Formula; Space group; System; Theory; Ionization potential [eV]
(0 1 0) Ga2AlN3 surface; Imm2, #44; 9.5 Å thick layer; HSE06@PBE; 6.8